| compound | symmetry | case | method | remark | result |
|---|---|---|---|---|---|
| TaAlCu₄ intermetallic | F4̄3m | - | r²SCAN+rVV10 | - | density of states N(E) averaged over approximately E_F ± 0.2 eV 0.838 states/eV per atom |
| Hf₃Ga₅ intermetallic | Pmmm | - | HSE12 | - | density of states N(E) averaged over approximately E_F ± 0.2 eV 0.342 states/eV per atom |
| ordered Zr₀.₅Hf₀.₅N | R3̄m | - | LDA | - | density of states N(E) averaged over approximately E_F ± 0.2 eV 0.304 states/eV per atom; average Fermi velocity 8.879 10⁵ m/s |
| LaAuZnP2 | P3m1 | on the lattice of LaAuZnAs2 | SCAN+rVV10 | - | density of states N(E) averaged over approximately E_F ± 0.2 eV 0.057 states/eV per atom |
| lanthanum platinum iridium phosphide LaPtIrP₂ | I4̄m2 | - | SCAN+rVV10 | - | density of states N(E) averaged over approximately E_F ± 0.2 eV 0.615 states/eV per atom |
| VWPt₆ intermetallic | P6̄m2 | - | HISS+SOC | - | density of states N(E) averaged over approximately E_F ± 0.2 eV 0.271 states/eV per atom |
| CuAg₂AsTe₄ | I4̄ | - | r²SCAN | - | density of states N(E) averaged over approximately E_F ± 0.2 eV 0.219 states/eV per atom |
| rock-salt zirconium monocarbide | - | (110) biaxial strain, ε = +1.5% | LDA+SOC | - | density of states N(E) averaged over approximately E_F ± 0.2 eV 0.155 states/eV per atom; average Fermi velocity 5.291 10⁵ m/s |
| LaYIrPd intermetallic | F4̄3m | - | vdW-DF-C09 | - | density of states N(E) averaged over approximately E_F ± 0.2 eV 0.598 states/eV per atom; average Fermi velocity 5.457 10⁵ m/s |
| Ta₃Au₂ intermetallic | I4/mmm | - | r²SCAN | - | density of states N(E) averaged over approximately E_F ± 0.2 eV 0.567 states/eV per atom |
| CaScCu₂Ga₂ intermetallic | P3̄m1 | - | LDA | - | density of states N(E) averaged over approximately E_F ± 0.2 eV 0.461 states/eV per atom |
| Ti₂CSn | R3̄m | - | optB86b-vdW | - | density of states N(E) averaged over approximately E_F ± 0.2 eV 0.609 states/eV per atom; average Fermi velocity 3.796 10⁵ m/s |
| VCrIr₃Mn₃ intermetallic | P6̄m2 | - | LAK | doubtful: a missing or small moment may come from starting with too little spin, or none | density of states N(E) averaged over approximately E_F ± 0.2 eV 1.249 states/eV per atom |
| ordered Sn₀.₅Ge₀.₄Si₀.₁ | Imm2 | under +0.75% shear between [001] and [100] | LDA | - | density of states N(E) averaged over approximately E_F ± 0.2 eV 0.073 states/eV per atom; energy difference ΔE with respect to the unstrained lattice 0.183 meV/atom; shearing stress 0.281 GPa |
| barium iridium antimonide BaIr₂Sb₂ | I4/mmm | - | HISS | - | density of states N(E) averaged over approximately E_F ± 0.2 eV 0.406 states/eV per atom |
| VTiCN | R3m | at 2.5 GPa | r²SCAN | - | density of states N(E) averaged over approximately E_F ± 0.2 eV 0.406 states/eV per atom; average Fermi velocity 4.411 10⁵ m/s |